the aqueous equilibrium [Ce(H2O)9]⁴⁺ + C10H12N2O8⁴⁻ ⇌ [Ce(C10H12N2O8)(H2O)2] + 7 H2O, ligand, in any protonation state: ethylenediaminetetraacetate; r2SCAN-D4/SMD//B3LYP-D4 with 12 explicit outer waters (remark: the same calculation in ωB97M-V/SMD missed its lab check; the method's mean absolute error on like measurements is 2.9 log units); log10 of the binding constant at 25 °C: 50.9
Zn on the Ni site at the (011) twin boundary in MnP-type NiSi, one solute atom per 0.66 nm²; r2SCAN meta-GGA (remark: not checked against measurements); segregation energy from a substitutional site in bulk NiSi (negative if bound) (most stable site): -0.59 eV